Computed values

compound; symmetry; case; functional; d(Ni–S) in the lowest-energy structure found [Å]
copper; Fm3̄m, no. 225; Ni-S complex formed by replacing two Cu atoms with one Ni and one S, supercell, N_sites = 108; r²SCAN; 2.21